Calculated properties

When Sc3ZnAlIn [I4/mmm] is calculated with r2SCAN+D3(BJ)+SOC, the formation enthalpy is -0.50 eV/atom.
We ran r2SCAN+rVV10 on B2Al2P3Sb [R3m] (remark: doubtful: it includes the strain energy of another functional's geometry) and found that its formation enthalpy is -0.09 eV/atom.
We ran DFT-LDA on WMo2Al [P4_2/mmc] (remark: doubtful: it includes the strain energy of another functional's geometry) and found that its formation enthalpy is -0.19 eV/atom.
We ran PET-MAD-S 1.6+D3(BJ) (machine-learned potential) on La2SeF2Cl2 [R-3m] and found that its formation enthalpy is -3.40 eV/atom.
We ran GGA-PBEsol on CaRh2C2 [Fddd] and found that its formation enthalpy is 0.03 eV/atom.
When FrPtH2 [Cmcm] is calculated with r²SCAN, the formation enthalpy is -0.34 eV/atom.
We ran r²SCAN on HgInI [F-43m] and found that its formation enthalpy is -0.35 eV/atom.
When NbBS [R-3m] is calculated with r2SCAN+D3(BJ), the formation enthalpy is -1.10 eV/atom.
We ran vdW-DF2 on Ta2S5 [C2/c] (remark: doubtful: it includes the strain energy of another functional's geometry) and found that its formation enthalpy is -1.15 eV/atom.
We ran r²SCAN on ordered Hg0.2Zn0.8Se0.8Te0.2 [Imm2] and found that its formation enthalpy is -0.67 eV/atom.
We ran r²SCAN on Pt5Pd [Cmmm] and found that its formation enthalpy is -0.02 eV/atom.
We ran GGA-PBEsol on TiNi5 [Cmmm] and found that its formation enthalpy is -0.32 eV/atom.
When Ca3Se2Te [P-3m1] is calculated with GGA-PBEsol, the formation enthalpy is -1.90 eV/atom.
We ran r²SCAN on Y4O [Pm-3m] and found that its formation enthalpy is -1.15 eV/atom.
We ran PET-OMAD-S (machine-learned potential) on 3R beta-CuCNS and found that its formation enthalpy is 0.15 eV/atom.
When TaAu [P4/nmm] (4/4 superlattice) is calculated with MACE-MPA-0 (machine-learned potential), the formation enthalpy is -0.07 eV/atom.
When YTi2Fe3 [P4/mmm] is calculated with mBEEF, the formation enthalpy is -0.12 eV/atom.
We ran SevenNet-0 (machine-learned potential) on V3Ta2TiC6 [P4mm] and found that its formation enthalpy is -0.60 eV/atom.
We ran GGA-PBEsol on Ni6Ge2Si [P-6] and found that its formation enthalpy is -0.44 eV/atom.
We ran r2SCAN+D3(BJ) on CuCdVO4 [Cmcm] and found that its formation enthalpy is -1.78 eV/atom.
We ran r²SCAN on ordered In0.25Ga0.5Al0.25Sb [I-42m] and found that its formation enthalpy is -0.24 eV/atom.
We ran r²SCAN on CdAu2Al [Cm] and found that its formation enthalpy is -0.21 eV/atom.
When Zr4LiCu [Cmmm] is calculated with HSE, the formation enthalpy is 0.00 eV/atom.
We ran PBEsol+D3(BJ) on CaGa3 [Pm-3m] and found that its formation enthalpy is -0.40 eV/atom.
We ran DFT-LDA on Ti2Ag2C [R-3m] and found that its formation enthalpy is -0.43 eV/atom.
When Zr3Ti2Zn [P4/mmm] is calculated with PET-OMAD-S (machine-learned potential), the formation enthalpy is -0.06 eV/atom.
When ordered Ba2Sn0.5Si0.5O4 [Pm] is calculated with optB86b-vdW (remark: doubtful: it includes the strain energy of another functional's geometry), the formation enthalpy is -2.77 eV/atom.
When PbRhF6 [R-3] is calculated with DFT-LDA (remark: doubtful: it includes the strain energy of another functional's geometry), the formation enthalpy is -1.99 eV/atom.
We ran GGA-PBEsol on V2Ru [P4/mmm] and found that its formation enthalpy is -0.27 eV/atom.
We ran r²SCAN on YPdMgGe2 [I-4m2] and found that its formation enthalpy is -0.77 eV/atom.
We ran MACE-MPA-0 (machine-learned potential) on Y2Si2O7 [Fd-3m] and found that its formation enthalpy is -3.22 eV/atom.
When MgLa2TiO6 [R-3] is calculated with GGA-PBEsol, the formation enthalpy is -3.34 eV/atom.